Li2NiCoF6 (R3) was studied in r²SCAN+U, where its mean Bader basin volume (Li) equals 2.9 Å³, its mean Bader basin volume (Ni) equals 8.8 Å³, its mean Bader basin volume (Co) equals 9.2 Å³ and its mean Bader basin volume (F) equals 13.0 Å³.
Within r²SCAN, orthorhombic GaPt4Y (Cmcm) is found to have a mean Bader basin volume (Y) of 13.7 Å³, a mean Bader basin volume (Pt) of 19.7 Å³ and a mean Bader basin volume (Ga) of 10.8 Å³.
orthorhombic NiRuY2 (Amm2) was studied in r²SCAN, where its mean Bader basin volume (Y) equals 16.7 Å³, its mean Bader basin volume (Ni) equals 22.2 Å³ and its mean Bader basin volume (Ru) equals 28.2 Å³.
SrMg11Rh (C2/m) was studied in r²SCAN, where its mean Bader basin volume (Sr) equals 22.2 Å³, its mean Bader basin volume (Mg) equals 15.6 Å³ and its mean Bader basin volume (Rh) equals 76.4 Å³.
Within r²SCAN+rVV10, C8H20N6S2 (Cc) is found to have a mean Bader basin volume (C) of 7.4 Å³, a mean Bader basin volume (H) of 5.2 Å³, a mean Bader basin volume (N) of 15.0 Å³ and a mean Bader basin volume (S) of 30.1 Å³.
Within r²SCAN, monoclinic Co2Ni3Pt2 (C2/m) is found to have a mean Bader basin volume (Co) of 10.1 Å³, a mean Bader basin volume (Ni) of 10.4 Å³ and a mean Bader basin volume (Pt) of 16.8 Å³.
fcc iron was studied in r²SCAN, where its mean Bader basin volume (Fe) equals 12.1 Å³.
orthorhombic perovskite potassium niobium oxide was studied in r²SCAN, where its mean Bader basin volume (K) equals 15.8 Å³, its mean Bader basin volume (Nb) equals 9.2 Å³ and its mean Bader basin volume (O) equals 13.4 Å³.
monoclinic C4H14N12O2 (P21/c) was studied in r²SCAN+rVV10, where its mean Bader basin volume (C) equals 5.6 Å³, its mean Bader basin volume (H) equals 2.7 Å³, its mean Bader basin volume (O) equals 18.6 Å³ and its mean Bader basin volume (N) equals 13.0 Å³.
monoclinic Al2Si4Sr3 (C2/m) was studied in r²SCAN, where its mean Bader basin volume (Sr) equals 20.0 Å³, its mean Bader basin volume (Al) equals 14.4 Å³ and its mean Bader basin volume (Si) equals 32.0 Å³.
hexagonal Al12Au7Ba2 (P-6) was studied in r²SCAN, where its mean Bader basin volume (Ba) equals 24.3 Å³, its mean Bader basin volume (Au) equals 34.2 Å³ and its mean Bader basin volume (Al) equals 9.6 Å³.
Within r²SCAN+U, o-terbium manganite is found to have a mean Bader basin volume (Tb) of 13.3 Å³, a mean Bader basin volume (Mn) of 7.7 Å³ and a mean Bader basin volume (O) of 12.1 Å³.
BaIn2Br6 (R3) was studied in r²SCAN+rVV10, where its mean Bader basin volume (Ba) equals 29.2 Å³, its mean Bader basin volume (In) equals 22.7 Å³ and its mean Bader basin volume (Br) equals 35.1 Å³.
Within r²SCAN, tetragonal Al2Au2Eu (P4/nmm) is found to have a mean Bader basin volume (Eu) of 19.9 Å³, a mean Bader basin volume (Au) of 32.2 Å³ and a mean Bader basin volume (Al) of 9.3 Å³.
hexagonal Ag3Cu2Sc3 (P-62m) was studied in r²SCAN, where its mean Bader basin volume (Sc) equals 11.4 Å³, its mean Bader basin volume (Cu) equals 19.4 Å³ and its mean Bader basin volume (Ag) equals 23.6 Å³.
Within r²SCAN, tetragonal BaGeSiZn2 (I4mm) is found to have a mean Bader basin volume (Ba) of 24.9 Å³, a mean Bader basin volume (Zn) of 16.7 Å³, a mean Bader basin volume (Ge) of 24.1 Å³ and a mean Bader basin volume (Si) of 22.6 Å³.